DFT results

the chromium silver sulfide Cr2AgS4 in #227 (spins parallel) was studied in LDA, where its largest spin moment on one atom equals 2.410 μB.

SrCaIrGaO6 in #8 (+2% uniaxial strain along [001], other dimensions held) was studied in PBEsol, where its largest spin moment on one atom equals 0.928 μB, its energy relative to the unstrained cell equals 3.883 meV/atom and its uniaxial stress, positive in tension equals 5.707 GPa.

Within WC, GdSH in P4/nmm (at 2 GPa) is found to have a largest spin moment on one atom of 6.945 μB.

the chromium molybdenum nitride CrMoN2 in #123 was studied in HSE03 (remark: doubtful: the run may have ended in a false, metastable or unconverged electronic or spin state), where its largest spin moment on one atom equals 2.772 μB.

K2MoOCl5 in #107 (-3% uniaxial strain along [100]) was studied in WC, where its largest spin moment on one atom equals 0.815 μB.

the titanium vanadium oxide TiVO4 in #109 (-1% uniaxial strain along [100]) was studied in r2SCAN, where its largest spin moment on one atom equals 1.040 μB and its uniaxial stress, positive in tension equals -2.397 GPa.

the niobium ruthenium iridium oxide Nb2RuIrO8 in #44 was studied in r²SCAN+SOC, where its largest spin moment on one atom equals 0.714 μB and its largest orbital moment on one atom, in size equals 0.048 μB.

Within LDA, the cesium chromium telluride CsCrTe2 in #160 (at 2 GPa) is found to have a largest spin moment on one atom of 2.759 μB.

Within r²SCAN+rVV10, the sodium chromium bromide Na3CrBr6 in #163 (on the lattice of Na3CrCl6) is found to have a largest spin moment on one atom of 2.814 μB.

the cesium potassium manganese selenide CsK2MnSe4 in #121 (spins 120° spiral) was studied in PBEsol, where its largest spin moment on one atom equals 1.888 μB and its energy relative to the parallel start equals -4.027 meV per Mn atom.

the titanium manganese oxide TiMnO4 in #14 was studied in BEEF-vdW, where its largest spin moment on one atom equals 2.612 μB.

Within HSE06, the titanium rhodium cobalt germanide TiRhCoGe in #160 is found to have a largest spin moment on one atom of 1.763 μB.